Calculated properties

DFT (r2SCAN) gives Sr$_{3}$YTiO$_{6}$ in R$\bar{3}$c, #167 a shear modulus of 64 GPa and a Young's modulus of 160 GPa. DFT (r2SCAN) predicts that CaLaMgTaO$_{6}$ in Pc, #7 has a shear modulus of 84 GPa and a Young's modulus of 213 GPa. DFT (PBEsol) gives Rh2NbGa in I4/mmm a shear modulus of 76 GPa and a Young's modulus of 206 GPa. DFT (r2SCAN) predicts that Zr$_{2}$Ir$_{2}$SbAs in P$\bar{4}$m2, #115 has a shear modulus of 72 GPa and a Young's modulus of 189 GPa. DFT (r2SCAN) gives Cm6NiSb2 in P-62m a shear modulus of 32 GPa and a Young's modulus of 81 GPa. r²SCAN+rVV10 gives Rb3Cr2Se4 in C2/c a shear modulus of 10 GPa and a Young's modulus of 27 GPa. r²SCAN+rVV10 predicts that Mg$_{2}$SiSe$_{4}$ in I$\bar{4}$, #82 has a shear modulus of 19 GPa and a Young's modulus of 48 GPa. r²SCAN+U predicts that ZnWO$_{3}$ in C2/m, #12 has a shear modulus of 46 GPa and a Young's modulus of 127 GPa. DFT (r2SCAN) predicts that FeAlSi in P4/nmm, #129 has a shear modulus of 77 GPa and a Young's modulus of 196 GPa. DFT (PBEsol) predicts that SrV$_{3}$Sb$_{4}$ in Fmmm, #69 has a shear modulus of 49 GPa and a Young's modulus of 120 GPa. DFT (r2SCAN) predicts that Sc$_{2}$FeRh in Fm$\bar{3}$m, #225 has a shear modulus of 50 GPa and a Young's modulus of 130 GPa. DFT (r2SCAN) predicts that Ce2Co3Al in R-3m has a shear modulus of 28 GPa and a Young's modulus of 78 GPa. r²SCAN+U gives Sc$_{2}$Ti$_{3}$IrO$_{12}$ in P2/c, #13 a shear modulus of 85 GPa and a Young's modulus of 225 GPa. DFT (r2SCAN) gives Li$_{5}$BeMn$_{2}$N$_{3}$S in Pc, #7 a shear modulus of 53 GPa and a Young's modulus of 128 GPa. r²SCAN+U predicts that Li2V(PO4)F2 in P21/c has a shear modulus of 42 GPa and a Young's modulus of 101 GPa. r²SCAN+rVV10 gives MgSb$_{2}$S$_{4}$ in C2/m, #12 a shear modulus of 15 GPa and a Young's modulus of 37 GPa. DFT (r2SCAN) gives CrTi2Te2 in I4/mmm a shear modulus of 23 GPa and a Young's modulus of 55 GPa. r²SCAN+U gives CuMn2O4 in Imma a shear modulus of 59 GPa and a Young's modulus of 159 GPa. Experiment gives MnO (Fm-3m) a Young's modulus of 176 GPa (polycrystal, 298 K). Experiment gives MnO (rock salt, Fm-3m) a shear modulus of 69 GPa (single crystal, 280 K, Hill average from single-crystal constants, ultrasonic pulse). r²SCAN+U gives manganous oxide (MnO) in R$\bar{3}$m, #166 a shear modulus of 48 GPa and a Young's modulus of 131 GPa. In experiments on GeS2 (amorphous), the shear modulus is 6.06 GPa (glass, listed for glass transition range) and the Young's modulus is 20 GPa. DFT (r2SCAN) gives GeS2 in P3121 a shear modulus of 17 GPa and a Young's modulus of 43 GPa. As measured, HfN (NaCl type, Fm-3m) has a Young's modulus of 464 GPa. As measured, HfN (cubic, Fm-3m) has a shear modulus of 202 GPa. DFT (r2SCAN) gives hafnium(III) nitride (HfN) in P6$_{3}$/mmc, #194 a shear modulus of 171 GPa and a Young's modulus of 426 GPa. r²SCAN+U predicts that Cu$_{3}$ZnFe$_{8}$O$_{16}$ in P1, #1 has a shear modulus of 58 GPa and a Young's modulus of 157 GPa. r²SCAN+U predicts that copper(II) orthoarsenate (Cu$_{3}$(AsO$_{4}$)$_{2}$) in P$\bar{1}$, #2 has a shear modulus of 42 GPa and a Young's modulus of 106 GPa. r²SCAN+rVV10 predicts that BaScInTe$_{4}$ in I$\bar{4}$, #82 has a shear modulus of 11 GPa and a Young's modulus of 28 GPa. DFT (r2SCAN) predicts that Cu$_{12}$Fe$_{17}$RuO$_{40}$ in C2/m, #12 has a shear modulus of 60 GPa and a Young's modulus of 162 GPa. r²SCAN+U gives CoAl3O6 in R32 a shear modulus of 167 GPa and a Young's modulus of 413 GPa. DFT (r2SCAN) gives CuV3Se6 in P-1 a shear modulus of 27 GPa and a Young's modulus of 69 GPa. DFT (r2SCAN) gives KBaNiIrO$_{6}$ in C2/m, #12 a shear modulus of 41 GPa and a Young's modulus of 109 GPa. r²SCAN+U predicts that Sr2MnMoO6 in P21/c has a shear modulus of 63 GPa and a Young's modulus of 164 GPa. r²SCAN+U predicts that Cu$_{9}$Mg$_{8}$Fe$_{3}$Sb$_{4}$O$_{27}$ in P321, #150 has a shear modulus of 51 GPa and a Young's modulus of 138 GPa. DFT (PBEsol) gives Y$_{2}$CoN$_{2}$ in I4/mmm, #139 a shear modulus of 91 GPa and a Young's modulus of 229 GPa. r²SCAN+rVV10 gives LaSbSe in C2/m a shear modulus of 41 GPa and a Young's modulus of 102 GPa.